| compound | space group | system | theory | remark | result | observed |
|---|---|---|---|---|---|---|
| Sc8As4SbPSe2 | C2/m | - | DFT (PBEsol) | - | energy of formation -1.46 eV per atom | - |
| LiCaAs | P4/nmm | (001) surface, 13.7 Å film | MACE-MPA-0+D3(BJ) (machine-learned potential) | - | surface energy 0.85 J/m² | - |
| (10-10) SnInBr3 surface | R-3 | 8.9 Å film | optPBE-vdW | doubtful: it includes the strain energy of another functional's geometry | surface energy 0.17 J/m² | - |
| chalcopyrite GaCuSe2 | - | niobium atom occupying a gallium lattice site (Nb_Ga), 1 in 10 | DFT (r2SCAN) | - | calculated widest gap near the Fermi level 0.369 eV; calculated gap between filled and empty levels 0.369 eV | undoped GaCuSe2 (chalcopyrite, I-42d): band gap 1.7 eV |
| CuAgSb | P4/nmm | lead atom occupying an antimony lattice site (Pb_Sb), 1 in 8 | DFT (r2SCAN) | - | lattice constant a 4.238 Å; lattice constant c 6.334 Å; mean distance from the doped site to its 9 nearest neighbours 2.948 Å; change in volume per atom 0.757 % | - |
| (100) SrTe2 surface | I4/mcm | 10.4 Å film | DFT (r2SCAN) | - | ionization potential 5.00 eV | - |
| Nb8Au | I4/mmm | (100) surface, 19.3 Å film | DFT (PBEsol) | - | work function 3.92 eV | - |
| (110) AlZn5Ag4 surface | P4/mmm | 3.9 Å film | hybrid DFT (HSE06) | - | calculated band gap 0.00 eV | - |
| (100) Pt2ZrSi2 surface | P4/nmm | 3.9 Å film | r2SCAN+SOC | doubtful | density of states within about 0.2 eV of the Fermi level 0.606 states/eV per atom | - |
| Ga2FeMn | P4/mmm | - | PBEsol+DMFT | - | largest lasting moment of a d shell in the paramagnet 2.894 μB; largest instantaneous moment of a d shell 3.207 μB | - |
| In3Sc5N8 | P4mm | sulfur atom occupying a nitrogen lattice site (S_N) (site 8 of 8), 3.12% S | DFT (r2SCAN) | doubtful | net spin moment of the cell 0.111 μB; largest spin moment on one atom 0.018 μB | - |
| SnRa2 | Fm-3m | - | HSEsol | - | calculated smallest direct gap 0.488 eV | - |
| Sr4SeTe3 | Cmmm | - | PET-OMAD-S (machine-learned potential) | - | bulk modulus 38 GPa | - |
| VHfF6 | Fm-3m | niobium atom occupying a vanadium lattice site (Nb_V), 1 in 4 | DFT (r2SCAN) | - | largest spin moment on one atom 2.442 μB | - |
| (010) BiY6Se5 surface | C2/m | 18.4 Å film | BEEF-vdW | doubtful: it includes the strain energy of another functional's geometry | surface energy 0.86 J/m² | - |
| VIr2Zn | P4/mmm | (110) surface, 3.9 Å film | r2SCAN+SOC | - | density of states within about 0.2 eV of the Fermi level 0.685 states/eV per atom | - |